First-principles data

1. Ru$_2$Ge (space group P-62m, hexagonal): rSCAN ΔH$_f$ 0.0 eV per atom
2. AlInGaAsP$_2$ (space group C222$_1$, orthorhombic): HSE06 ΔH$_f$ -0.5 eV per atom
3. MnFe$_2$ZnN (space group P4/mmm, tetragonal): rMS-RPBEl (remark: doubtful: it includes the strain energy of another functional's geometry) ΔH$_f$ -0.1 eV per atom
4. LaAu$_2$Zn$_3$ (space group P6/mmm, hexagonal): PBEsol ΔH$_f$ -0.5 eV per atom
5. Cd$_2$HgSeTeS (space group C2, monoclinic): PBEsol+D3(BJ) ΔH$_f$ -0.3 eV per atom
6. Ag$_2$ZrP$_2$ (space group P-3m1, trigonal): WC ΔH$_f$ -0.5 eV per atom
7. Hf$_2$Zr$_4$Ni$_5$Ru (space group I4mm, tetragonal): PBEsol ΔH$_f$ -0.4 eV per atom
8. InGa$_2$ (space group R-3m, rhombohedral): RPA@r²SCAN ΔH$_f$ 0.1 eV per atom
9. Hf$_2$RhAl$_3$ (space group R-3m, rhombohedral): PBEsol ΔH$_f$ -0.7 eV per atom
10. FeRhCu$_4$ (space group Amm2, orthorhombic): vdW-DF-C09 (remark: doubtful: it includes the strain energy of another functional's geometry) ΔH$_f$ 0.1 eV per atom
11. LaAgZnAl2 (space group Imm2): PBEsol ΔH$_f$ -0.4 eV per atom
12. La$_2$In$_3$GaAl$_4$ (space group Amm2, orthorhombic): MACE-MPA-0 (machine-learned potential) ΔH$_f$ -0.3 eV per atom
13. TiRuAl$_2$ (space group P-6m2, hexagonal): PET-OMAD-S (machine-learned potential) ΔH$_f$ -0.3 eV per atom
14. K2NaYI6 (space group R3): r2SCAN ΔH$_f$ -1.8 eV per atom
15. La$_4$RuZn (space group Cmmm, orthorhombic): PBEsol ΔH$_f$ 0.0 eV per atom
16. Mg$_2$ZrLi (space group P4/mmm, tetragonal): PBEsol ΔH$_f$ 0.0 eV per atom
17. Ti$_2$VC$_2$Si (space group P6$_3$mc, hexagonal): WC (remark: doubtful: it includes the strain energy of another functional's geometry) ΔH$_f$ -0.8 eV per atom
18. AuPdIn (space group C2/m, monoclinic): AM05 (remark: doubtful: it includes the strain energy of another functional's geometry) ΔH$_f$ -0.4 eV per atom
19. TaTi$_2$Mo$_3$ (space group P4/mmm, tetragonal): MS-B86bl ΔH$_f$ -0.1 eV per atom
20. antiperovskite Co$_4$N: SevenNet-l3i5 (machine-learned potential) ΔH$_f$ 0.0 eV per atom
21. WTaAl$_6$ (space group C2/m, monoclinic): LDA (remark: doubtful: it includes the strain energy of another functional's geometry) ΔH$_f$ -0.2 eV per atom
22. BaCaAg$_2$As$_2$ (space group P-3m1, trigonal): HSE06 ΔH$_f$ -0.9 eV per atom
23. CaCu$_4$Sb$_2$ (space group R-3m, rhombohedral): r²SCAN+SOC ΔH$_f$ -0.3 eV per atom
24. Sn2SSe3 (space group Pmn21): PBEsol (remark: doubtful: it includes the strain energy of another functional's geometry) ΔH$_f$ -0.4 eV per atom